PBE0@PBE predicts that ordered Ga0.5Al0.5N (#166) (+2% biaxial strain in the (0001) plane, other dimensions held) has a calculated Eg^dir of 4.431 eV.

DFT (LDA) gives Cu2AgCo (#12) (+1% biaxial strain in the (001) plane) a magnetic moment per atom of 0.4 μB/atom.

PET-OMAD-S (machine-learned potential) predicts that SnBi4 (#139) has a heat of formation of 0.0 eV atom⁻¹.

PBE+U predicts that Co6Cu4SO12 (#42) has a magnetic moment per atom of 0.0 μB/atom.